Calculated properties

| crystal | system | functional | remark | (+1/0) charge transition level above the Si VBM [eV] |
|---|---|---|---|---|
| interstitial H near the interface of SiO2 on Si(110) | 2.2 Å into the Si from interface 1, bonded to 2 Si at charge +1, bonded to 1 Si at charge -1 | TASK | one site in one model; one charge is only metastable; the same calculation in HSE06 missed its lab check | 1.07 |